First-principles data

pyrite-type palladium diselenide(001) surface, 12.5 Å slab
functional: r²SCAN
average nearest-neighbor distance ⟨d_NN⟩: 2.452 angstrom
film thickness (nucleus to nucleus): 11.04 angstrom
separation of the closest pair of atoms: 2.372 angstrom

B4P3N (P-43m)
functional: GGA-PBE
atomic volume: 10.2 Å^3/atom

sudovikovite (platinum diselenide), P_Se center, 16.7% P doping
functional: rev-vdW-DF2
remark: doubtful: the average over energy may be far from the value at the Fermi level itself, and can even change the other way
density of states within about 0.4 eV of the Fermi energy: 0.257 states/eV per atom

GaB2As3(110) surface (#36), 16.1 Å slab
functional: GGA-PBEsol
electron affinity: 4.02 eV

zinc-blende copper(I) chloride(110) surface (#216), 5.8 Å slab
functional: PBE+D3(BJ)
remark: doubtful: it includes the strain energy of another functional's geometry
surface energy per unit area: 0.14 J/m^2

β-lithium phosphate, Mg_Li center (site 1 of 2), 1/12 substitution
functional: r²SCAN
remark: doubtful: it includes the strain energy of another functional's geometry
substitution energy: 2.93 eV

intermetallic MnCo4Ni3 (#115)
functional: SevenNet-l3i5 (machine-learned potential)
ΔH_f: 0.03 eV per atom

InSbSe3, neutral In vacancy in a sheet, 35-atom cell
functional: GGA-PBEsol
theoretical maximum bandgap in the neighbourhood of the Fermi energy: 0.719 eV
theoretical energy separation between the highest filled and lowest empty states: 0.000 eV

chalcopyrite silver aluminum telluride
functional: MS2
remark: doubtful: it includes the strain energy of another functional's geometry
ΔH_f: -0.35 eV per atom

intermetallic Co2PdNi2 (#107)
functional: EAM (force field)
polycrystalline shear modulus in the Voigt-Reuss-Hill approximation: 60.87 GPa
VRH Young's modulus: 162.9 GPa
single-crystal elastic constant C11: 268.5 GPa
single-crystal elastic constant C12: 91.67 GPa
single-crystal elastic constant C13: 148.4 GPa
single-crystal elastic constant C33: 197.8 GPa

Al5PAs2Sb2 (Cm)
functional: GGA-PBE
a-axis lattice constant: 13.76 angstrom
lattice constant b: 4.156 angstrom
c lattice constant: 10.19 angstrom

MnHg2S3 (manganese mercury sulfide) (#119), Bi_Hg center, 1/8 substitution
functional: GGA-PBEsol
a-axis lattice constant: 4.043 angstrom
c lattice constant: 17.50 angstrom
avg. dopant–NN distance (4 neighbors): 2.706 angstrom
volume change per atom: 2.429 %

cristobalite-type germanium dioxide (#92)
functional: HSE06@PBE
theoretical E_g: 5.42 eV
lab value: GeO2 (rutile, P42/mnm): band gap = 4.68 eV

TiSnO4 (titanium tin oxide) (#119), (100) surface, 5.7 Å slab
functional: r²SCAN
electron affinity: 4.04 eV

intermetallic WMo2 (#69)
functional: SevenNet-l3i5 (machine-learned potential)
atomic volume: 16.0 Å^3/atom

Ta2NbGe6 (tantalum niobium germanide) (#21)
functional: PET-OMAD-S (machine-learned potential)
atomic volume: 15.8 Å^3/atom

calcium cyanamide (CaCN2) (#166), B_C center, 1/8 substitution
functional: GGA-PBE
substitution energy: 1.14 eV

bct indium(001) surface, 20.2 Å slab
functional: r²SCAN
average nearest-neighbor distance ⟨d_NN⟩: 3.298 angstrom
film thickness (nucleus to nucleus): 18.23 angstrom
separation of the closest pair of atoms: 3.294 angstrom

fluorite-type nickel disilicide(111) surface, 18.7 Å slab
functional: GGA-PBEsol
work function Φ: 4.58 eV
lab value: NiSi2 (Fm-3m): work function = 5.03 eV

intermetallic AuCuIn4(100) surface (#97), 13.6 Å slab
functional: GGA-PBEsol
surface energy per unit area: 0.74 J/m^2

Hf2Ti3N5 (R-3m), Zr substituting for Ti (site 1 of 2), 11.1% Zr
functional: GGA-PBEsol
a-axis lattice constant: 3.089 angstrom
c lattice constant: 37.53 angstrom
avg. dopant–NN distance (6 neighbors): 2.225 angstrom
volume change per atom: 1.749 %

SnSi2Ge3 (#156)
functional: GGA-PBE
atomic volume: 24.6 Å^3/atom

Sb2Se2Te, sheet
functional: HSE
theoretical maximum bandgap in the neighbourhood of the Fermi energy: 1.163 eV
theoretical energy separation between the highest filled and lowest empty states: 1.163 eV

Au2AgSn (P-6m2), (11-20) surface, 6.2 Å film
functional: PBE+D3(BJ)
remark: doubtful: it includes the strain energy of another functional's geometry
surface energy per unit area: 1.02 J/m^2